Simulation summary

formula	case	method	a-axis length [Å]	average nearest-neighbor distance ⟨d$_{NN}$⟩ [Å]	out-of-plane distance between the outermost atoms [Å]	center-to-center interlayer distance [Å]
MoTe2	sheet, two layers, turned 180°, Te over Mo	rev-vdW-DF2	3.532	2.729	10.66	7.035